RPBE gives cubic Co₃InN [Pm-3m] (-1% uniaxial strain along [111]) a volume per atom of 11.6 A^3/atom. DFT-PBEsol gives trigonal Cd₂Mg₆S₅Se₃ [P3m1] (+1.5% biaxial strain in the (0001) plane) a volume per atom of 24.8 A^3/atom.